An H atom (neighbours In at 1.73 Å (which has 4 O); nearest O at 2.60 and 2.72 Å) at an O vacancy holding two H (charge 0; as two H on metals; the missing O was bonded to 2 In and 1 Ga; nearest metals Ga at 1.7 Å, In at 2.2 Å, In at 2.2 Å, In at 3.6 Å and Ga at 3.7 Å) in amorphous In-Ga oxide (In:Ga = 1:1) was studied in LAK on r²SCAN geometries (remark: such values missed their lab check, which had only other elements; a learned potential made the glass), where its ²H quadrupole coupling constant C_Q equals 0.062 MHz and its EFG asymmetry parameter η equals 0.15.
An H atom (neighbours In at 1.80 Å (which has 5 O), In at 2.11 Å (6 O); nearest O at 2.49 and 2.52 Å) at an O vacancy with one H 2.3 Å away (charge -1; as H on metal; the missing O was bonded to 1 In and 3 Ga; the metals nearest to the vacant site are Ga at 1.6 Å, Ga at 1.7 Å, Ga at 2.3 Å, In at 2.7 Å and Ga at 3.3 Å) in amorphous In-Ga oxide (In:Ga = 1:2) was studied in LAK on r²SCAN geometries (remark: such values missed their lab check, which had only other elements; a learned potential made the glass; metals trap two of the electrons, and in HSE06 such forms are almost never as stable as charge +1), where its ²H quadrupole coupling constant C_Q equals 0.049 MHz and its EFG asymmetry parameter η equals 0.41.
An H atom (of a hydroxyl; nearest O at 0.979 and 1.81 Å; its O has Zn at 1.94 Å (which has 4 O), In at 2.13 Å (3 O)) at interstitial H (charge -1; as a hydroxyl; nearest metals Zn at 2.6 Å, In at 2.7 Å, Ga at 2.8 Å, Zn at 2.8 Å and In at 2.8 Å) in amorphous In-Ga-Zn oxide (In:Ga:Zn = 5:1:6) was studied in r²SCAN (remark: such values missed their lab check, which had only other elements; a learned potential made the glass; it may ionize in a larger cell; metals trap two of the electrons, and in HSE06 such forms are almost never as stable as charge +1), where its ²H quadrupole coupling constant C_Q equals 0.248 MHz and its EFG asymmetry parameter η equals 0.09.
An H atom (neighbours Zn at 1.68 Å (which has 3 O), In at 1.96 Å (4 O); nearest O at 2.87 and 2.93 Å) at an O vacancy holding one H (charge +1; as H on metal; the missing O was bonded to 2 In and 2 Zn; nearest metals Zn at 1.9 Å, In at 2.3 Å, Zn at 2.6 Å, In at 2.7 Å and Zn at 3.1 Å) in amorphous In-Zn oxide (In:Zn = 1:2) was studied in r²SCAN (remark: such values missed their lab check, which had only other elements; a learned potential made the glass), where its ²H quadrupole coupling constant C_Q equals 0.040 MHz and its EFG asymmetry parameter η equals 0.79.
Within r²SCAN, an H atom (neighbours Ga at 1.55 Å (which has 3 O); nearest O at 2.70 and 2.78 Å) at an O vacancy holding one H (charge +1; as H on metal; the missing O was bonded to 2 In and 2 Ga; nearest metals Ga at 1.8 Å, Ga at 2.6 Å, In at 2.7 Å, Ga at 3.5 Å and Ga at 3.5 Å) in amorphous ternary oxide containing indium and gallium in a mole ratio of 2 to 1 (remark: such values missed their lab check, which had only other elements; a learned potential made the glass; includes a lasting rearrangement of the glass) is found to have a ²H quadrupole coupling constant C_Q of 0.079 MHz and an EFG asymmetry parameter η of 0.05.
An H atom (neighbours Zn at 1.67 Å (which has 4 O), Ga at 2.04 Å (4 O), In at 2.17 Å (5 O), In at 2.32 Å (6 O); nearest O at 2.40 and 2.42 Å) at interstitial H (charge -1; as H on metal; nearest metals Zn at 1.7 Å, Ga at 2.0 Å, In at 2.2 Å, In at 2.3 Å and Zn at 2.9 Å) in amorphous indium gallium zinc oxide with an atomic ratio of In:Ga:Zn = 2:3:1 was studied in r²SCAN (remark: such values missed their lab check, which had only other elements; a learned potential made the glass; usually not the lowest form at this charge), where its ²H quadrupole coupling constant C_Q equals 0.038 MHz and its EFG asymmetry parameter η equals 0.19.
Within LAK on r²SCAN geometries, an H atom (of a hydroxyl; nearest O at 0.963 and 2.13 Å; its O has Ga at 2.03 Å (which has 5 O), In at 2.22 Å (6 O), In at 2.23 Å (5 O)) at interstitial H (charge +1; as a hydroxyl; nearest metals Zn at 2.4 Å, Ga at 2.5 Å, Ga at 2.5 Å, In at 2.7 Å and In at 2.8 Å) in amorphous indium gallium zinc oxide with an atomic ratio of In:Ga:Zn = 1:4:1 (remark: such values missed their lab check, which had only other elements; a learned potential made the glass) is found to have a ²H quadrupole coupling constant C_Q of 0.304 MHz and an EFG asymmetry parameter η of 0.03.
An H atom (of a hydroxyl; nearest O at 0.979 and 1.91 Å; its O has Ga at 2.05 Å (which has 6 O), Ga at 2.12 Å (5 O), Ga at 2.19 Å (5 O)) at interstitial H (charge +1; as a hydroxyl; nearest metals Ga at 2.5 Å, Ga at 2.5 Å, Ga at 2.6 Å, Ga at 2.8 Å and Ga at 2.8 Å) in amorphous Ga2O3 was studied in LAK on r²SCAN geometries (remark: such values missed their lab check, which had only other elements; a learned potential made the glass), where its ²H quadrupole coupling constant C_Q equals 0.252 MHz and its EFG asymmetry parameter η equals 0.03.
Within r²SCAN, an H atom (neighbours In at 1.92 Å (which has 5 O), In at 2.03 Å (5 O); nearest O at 2.63 and 2.64 Å) at an O vacancy holding two H (charge +2; as one H on metal and a hydroxyl; the missing O was bonded to 3 In and 1 Zn; nearest metals In at 2.1 Å, In at 2.1 Å, Zn at 2.5 Å, In at 2.6 Å and Zn at 3.2 Å) in amorphous indium gallium zinc oxide with an atomic ratio of In:Ga:Zn = 2:1:3 (remark: such values missed their lab check, which had only other elements; a learned potential made the glass) is found to have a ²H quadrupole coupling constant C_Q of 0.056 MHz and an EFG asymmetry parameter η of 0.01.
An H atom (of a hydroxyl; nearest O at 0.974 and 1.77 Å; its O has Zn at 1.94 Å (which has 4 O), Zn at 2.11 Å (4 O)) at interstitial H (charge -1; as a hydroxyl; nearest metals Zn at 2.4 Å, Ga at 2.6 Å, Zn at 2.6 Å, Ga at 2.6 Å and Zn at 3.0 Å) in amorphous ternary oxide containing gallium and zinc in a mole ratio of 1 to 2 was studied in LAK on r²SCAN geometries (remark: such values missed their lab check, which had only other elements; a learned potential made the glass; metals trap two of the electrons, and in HSE06 such forms are almost never as stable as charge +1), where its ²H quadrupole coupling constant C_Q equals 0.259 MHz and its EFG asymmetry parameter η equals 0.05.
Within r²SCAN, an H atom (neighbours Zn at 1.75 Å (which has 4 O), In at 2.06 Å (5 O), In at 2.13 Å (5 O), In at 2.30 Å (4 O); nearest O at 2.41 and 2.47 Å) at an O vacancy with one H 3.4 Å away (charge -1; as H on metal; the missing O was bonded to 3 In and 1 Zn; the metals nearest to the vacant site are In at 1.7 Å, In at 2.0 Å, In at 2.4 Å, In at 2.5 Å and Zn at 3.7 Å) in amorphous ternary oxide containing indium and zinc in a mole ratio of 5 to 1 (remark: such values missed their lab check, which had only other elements; a learned potential made the glass; the structure isn't a minimum in HSE06; it may ionize in a larger cell; metals trap two of the electrons, and in HSE06 such forms are almost never as stable as charge +1) is found to have a ²H quadrupole coupling constant C_Q of 0.020 MHz and an EFG asymmetry parameter η of 0.82.
An H atom (neighbours Zn at 1.68 Å (which has 4 O), Zn at 1.78 Å (4 O); nearest O at 2.67 and 2.86 Å) at interstitial H (charge -1; as H on metal; nearest metals Zn at 1.7 Å, Zn at 1.8 Å, Zn at 2.8 Å, Zn at 3.3 Å and Zn at 3.4 Å) in amorphous Ga-Zn oxide (Ga:Zn = 1:5) was studied in HSE06 on r²SCAN geometries (remark: such values missed their lab check, which had only other elements; a learned potential made the glass; usually not the lowest form at this charge; the sign means little, as η is near 1), where its ²H quadrupole coupling constant C_Q equals -0.038 MHz and its EFG asymmetry parameter η equals 0.93.
An H atom (neighbours Zn at 1.73 Å (which has 3 O), In at 2.11 Å (6 O), In at 2.24 Å (4 O); nearest O at 2.51 and 2.61 Å) at interstitial H (charge -1; as H on metal; nearest metals Zn at 1.7 Å, In at 2.1 Å, In at 2.2 Å, In at 3.0 Å and In at 3.0 Å) in amorphous ternary oxide containing indium and zinc in a mole ratio of 2 to 1 was studied in r²SCAN (remark: such values missed their lab check, which had only other elements; a learned potential made the glass; usually not the lowest form at this charge), where its ²H quadrupole coupling constant C_Q equals 0.027 MHz and its EFG asymmetry parameter η equals 0.77.
Within r²SCAN, an H atom (neighbours In at 1.89 Å (which has 5 O), In at 1.97 Å (4 O); nearest O at 2.87 and 2.93 Å) at an O vacancy holding one H (charge +1; as H on metal; the missing O was bonded to 3 In and 1 Ga; nearest metals In at 2.1 Å, In at 2.1 Å, Ga at 2.4 Å, In at 2.6 Å and In at 3.6 Å) in amorphous ternary oxide containing indium and gallium in a mole ratio of 3 to 1 (remark: such values missed their lab check, which had only other elements; a learned potential made the glass) is found to have a ²H quadrupole coupling constant C_Q of 0.057 MHz and an EFG asymmetry parameter η of 0.23.
An H atom (neighbours Zn at 1.53 Å (which has 3 O), In at 2.39 Å (6 O); nearest O at 2.49 and 2.52 Å) at an O vacancy with one H 4.2 Å away (charge -1; as H on metal; the missing O was bonded to 2 In and 1 Zn; the metals nearest to the vacant site are In at 1.6 Å, In at 1.8 Å, Zn at 2.2 Å, Zn at 2.6 Å and In at 3.4 Å) in amorphous InGaZnO4 with a low mass density of 5.24 g cm⁻³ was studied in r²SCAN (remark: such values missed their lab check, which had only other elements; a learned potential made the glass; metals trap two of the electrons, and in HSE06 such forms are almost never as stable as charge +1), where its ²H quadrupole coupling constant C_Q equals 0.076 MHz and its EFG asymmetry parameter η equals 0.12.
An H atom (neighbours Zn at 1.62 Å (which has 3 O), Ga at 1.84 Å (3 O); nearest O at 2.48 and 2.67 Å) at an O vacancy holding one H (charge -1; as H on metal; the missing O was bonded to 2 Ga and 1 Zn; nearest metals Ga at 1.5 Å, Ga at 1.7 Å, Zn at 2.3 Å, Ga at 3.2 Å and Ga at 3.3 Å) in amorphous indium gallium zinc oxide with an atomic ratio of In:Ga:Zn = 1:3:2 was studied in LAK on r²SCAN geometries (remark: such values missed their lab check, which had only other elements; a learned potential made the glass; metals trap two of the electrons, and in HSE06 such forms are almost never as stable as charge +1), where its ²H quadrupole coupling constant C_Q equals 0.072 MHz and its EFG asymmetry parameter η equals 0.21.
An H atom (of a hydroxyl; nearest O at 0.990 and 1.67 Å; its O has Ga at 1.87 Å (which has 4 O), In at 2.18 Å (5 O)) at interstitial H (charge +1; as a hydroxyl; nearest metals In at 2.5 Å, Ga at 2.5 Å, Zn at 2.9 Å, In at 2.9 Å and In at 3.1 Å) in amorphous indium gallium zinc oxide with an atomic ratio of In:Ga:Zn = 5:1:3 was studied in HSE06 on r²SCAN geometries (remark: such values missed their lab check, which had only other elements; a learned potential made the glass; includes a lasting rearrangement of the glass), where its ²H quadrupole coupling constant C_Q equals 0.221 MHz and its EFG asymmetry parameter η equals 0.04.
Within LAK on r²SCAN geometries, an H atom (neighbours In at 2.06 Å (which has 5 O), In at 2.12 Å (4 O), In at 2.19 Å (4 O); nearest O at 2.71 and 2.75 Å) at an O vacancy holding one H (charge +1; as H on metal; the missing O was bonded to 3 In; nearest metals In at 2.1 Å, In at 2.2 Å, In at 2.2 Å, In at 3.0 Å and In at 3.5 Å) in amorphous indium gallium zinc oxide with an atomic ratio of In:Ga:Zn = 4:1:1 (remark: such values missed their lab check, which had only other elements; a learned potential made the glass; the sign means little, as η is near 1) is found to have a ²H quadrupole coupling constant C_Q of -0.028 MHz and an EFG asymmetry parameter η of 0.96.
An H atom (neighbours Zn at 1.57 Å (which has 3 O), Zn at 1.85 Å (3 O); nearest O at 2.46 and 2.49 Å) at interstitial H (charge -1; as H on metal; nearest metals Zn at 1.6 Å, Zn at 1.8 Å, Ga at 2.5 Å, Zn at 3.1 Å and In at 3.2 Å) in amorphous indium gallium zinc oxide with an atomic ratio of In:Ga:Zn = 1:3:6 was studied in LAK on r²SCAN geometries (remark: such values missed their lab check, which had only other elements; a learned potential made the glass; usually not the lowest form at this charge), where its ²H quadrupole coupling constant C_Q equals 0.068 MHz and its EFG asymmetry parameter η equals 0.34.
An H atom (of a hydroxyl; nearest O at 0.969 and 2.23 Å; its O has Ga at 1.88 Å (which has 5 O), Zn at 2.01 Å (3 O)) at interstitial H (charge -1; as a hydroxyl; nearest metals Ga at 2.4 Å, Zn at 2.5 Å, Zn at 3.1 Å, Ga at 3.1 Å and Zn at 3.2 Å) in amorphous ternary oxide containing gallium and zinc in a mole ratio of 2 to 1 was studied in r²SCAN (remark: such values missed their lab check, which had only other elements; a learned potential made the glass; it may ionize in a larger cell; metals trap two of the electrons), where its ²H quadrupole coupling constant C_Q equals 0.288 MHz and its EFG asymmetry parameter η equals 0.06.
Within r²SCAN, an H atom (neighbours Zn at 1.65 Å (which has 3 O), Zn at 1.89 Å (4 O); nearest O at 2.49 and 2.59 Å) at an O vacancy with one H 2.1 Å away (charge -1; as H on metal; the missing O was bonded to 1 Ga and 2 Zn; the metals nearest to the vacant site are Ga at 1.5 Å, Zn at 1.6 Å, Zn at 1.9 Å, Ga at 3.3 Å and Zn at 3.4 Å) in amorphous indium gallium zinc oxide with an atomic ratio of In:Ga:Zn = 1:1:4 (remark: such values missed their lab check, which had only other elements; a learned potential made the glass; it may ionize in a larger cell; metals trap two of the electrons, and in HSE06 such forms are almost never as stable as charge +1) is found to have a ²H quadrupole coupling constant C_Q of 0.042 MHz and an EFG asymmetry parameter η of 0.57.
An H atom (of a hydroxyl; nearest O at 0.989 and 1.64 Å; its O has Zn at 2.04 Å (which has 5 O), Zn at 2.08 Å (4 O), In at 2.26 Å (5 O)) at interstitial H (charge -1; as a hydroxyl; nearest metals Zn at 2.4 Å, Zn at 2.5 Å, In at 2.7 Å, In at 2.9 Å and In at 3.0 Å) in amorphous indium gallium zinc oxide with an atomic ratio of In:Ga:Zn = 2:1:2 was studied in LAK on r²SCAN geometries (remark: such values missed their lab check, which had only other elements; a learned potential made the glass; it may ionize in a larger cell; metals trap two of the electrons, and in HSE06 such forms are almost never as stable as charge +1; includes a lasting rearrangement of the glass), where its ²H quadrupole coupling constant C_Q equals 0.216 MHz and its EFG asymmetry parameter η equals 0.05.
An H atom (neighbours In at 1.89 Å (which has 4 O), In at 2.15 Å (5 O), In at 2.32 Å (5 O), In at 2.44 Å (5 O); nearest O at 2.56 and 2.60 Å) at an O vacancy holding one H (charge +1; as H on metal; the missing O was bonded to 4 In; nearest metals In at 2.0 Å, In at 2.2 Å, In at 2.2 Å, In at 2.3 Å and Ga at 3.3 Å) in amorphous indium gallium zinc oxide with an atomic ratio of In:Ga:Zn = 3:2:1 was studied in HSE06 on r²SCAN geometries (remark: such values missed their lab check, which had only other elements; a learned potential made the glass), where its ²H quadrupole coupling constant C_Q equals 0.038 MHz and its EFG asymmetry parameter η equals 0.22.
Within r²SCAN, an H atom (of a hydroxyl; nearest O at 0.978 and 1.75 Å; its O has Ga at 1.91 Å (which has 6 O), Ga at 2.13 Å (4 O), Ga at 2.18 Å (5 O)) at interstitial H (charge -1; as a hydroxyl; nearest metals Ga at 2.2 Å, Ga at 2.3 Å, Ga at 2.3 Å, Ga at 2.6 Å and Ga at 2.7 Å) in amorphous ternary oxide containing indium and gallium in a mole ratio of 1 to 5 (remark: such values missed their lab check, which had only other elements; a learned potential made the glass; metals trap two of the electrons, and in HSE06 such forms are almost never as stable as charge +1; includes a lasting rearrangement of the glass) is found to have a ²H quadrupole coupling constant C_Q of 0.243 MHz and an EFG asymmetry parameter η of 0.07.
Within LAK on r²SCAN geometries, an H atom (of a hydroxyl; nearest O at 0.973 and 2.28 Å; its O has Ga at 1.89 Å (which has 4 O), Ga at 1.89 Å (4 O)) at interstitial H (charge +1; as a hydroxyl; nearest metals Ga at 2.4 Å, Ga at 2.4 Å, Ga at 2.8 Å, Ga at 3.0 Å and Ga at 3.1 Å) in amorphous ternary oxide containing gallium and zinc in a mole ratio of 5 to 1 (remark: such values missed their lab check, which had only other elements; a learned potential made the glass) is found to have a ²H quadrupole coupling constant C_Q of 0.275 MHz and an EFG asymmetry parameter η of 0.10.
Within r²SCAN, an H atom (of a hydroxyl; nearest O at 0.975 and 2.28 Å; its O has Zn at 2.04 Å (which has 4 O), Zn at 2.13 Å (4 O), Zn at 2.17 Å (5 O)) at interstitial H (charge +1; as a hydroxyl; nearest metals Zn at 2.4 Å, Zn at 2.4 Å, Zn at 2.5 Å, Zn at 2.8 Å and Zn at 2.8 Å) in amorphous In-Zn oxide (In:Zn = 1:5) (remark: such values missed their lab check, which had only other elements; a learned potential made the glass) is found to have a ²H quadrupole coupling constant C_Q of 0.273 MHz and an EFG asymmetry parameter η of 0.02.
An H atom (neighbours Zn at 1.56 Å (which has 3 O); nearest O at 2.61 and 2.67 Å) at interstitial H (charge -1; as H on metal; nearest metals Zn at 1.6 Å, Zn at 2.4 Å, Zn at 2.4 Å, Zn at 2.7 Å and Zn at 3.2 Å) in amorphous ternary oxide containing indium and zinc in a mole ratio of 1 to 3 was studied in HSE06 on r²SCAN geometries (remark: such values missed their lab check, which had only other elements; a learned potential made the glass; usually not the lowest form at this charge; includes a lasting rearrangement of the glass), where its ²H quadrupole coupling constant C_Q equals 0.072 MHz and its EFG asymmetry parameter η equals 0.06.
An H atom (neighbours Zn at 1.63 Å (which has 3 O), In at 2.26 Å (5 O); nearest O at 2.58 and 2.77 Å) at interstitial H (charge -1; as H on metal; nearest metals Zn at 1.6 Å, In at 2.3 Å, In at 2.6 Å, Zn at 3.7 Å and Ga at 3.7 Å) in amorphous indium gallium zinc oxide with an atomic ratio of In:Ga:Zn = 3:1:1 was studied in r²SCAN (remark: such values missed their lab check, which had only other elements; a learned potential made the glass; usually not the lowest form at this charge; includes a lasting rearrangement of the glass), where its ²H quadrupole coupling constant C_Q equals 0.057 MHz and its EFG asymmetry parameter η equals 0.25.
An H atom (of a hydroxyl; nearest O at 0.988 and 1.83 Å; its O has In at 2.12 Å (which has 5 O), In at 2.19 Å (6 O)) at interstitial H (charge +1; as a hydroxyl; nearest metals In at 2.5 Å, In at 2.6 Å, In at 2.7 Å, In at 2.8 Å and In at 3.0 Å) in In2O3 (amorphous) was studied in r²SCAN (remark: such values missed their lab check, which had only other elements; a learned potential made the glass), where its ²H quadrupole coupling constant C_Q equals 0.224 MHz and its EFG asymmetry parameter η equals 0.04.
Within LAK on r²SCAN geometries, an H atom (neighbours Ga at 1.65 Å (which has 3 O), Zn at 1.84 Å (3 O); nearest O at 2.63 and 2.71 Å) at an O vacancy holding one H (charge -1; as H on metal; the missing O was bonded to 2 Ga and 2 Zn; nearest metals Ga at 1.7 Å, Zn at 2.1 Å, Ga at 2.3 Å, Zn at 2.4 Å and Zn at 2.8 Å) in amorphous Ga-Zn oxide (Ga:Zn = 1:1) (remark: such values missed their lab check, which had only other elements; a learned potential made the glass; it may ionize in a larger cell; metals trap two of the electrons) is found to have a ²H quadrupole coupling constant C_Q of 0.066 MHz and an EFG asymmetry parameter η of 0.31.